1. Al2YSc3N6 in Cm, substitutional carbon on the nitrogen site (C_N) (site 6 of 6), 8.33% C doping: r2SCAN meta-GGA lattice constant a 11.86 Å, lattice constant b 3.499 Å, lattice constant c 7.849 Å, mean distance from the doped site to its 5 nearest neighbours 2.321 Å, change in volume per atom 1.631 %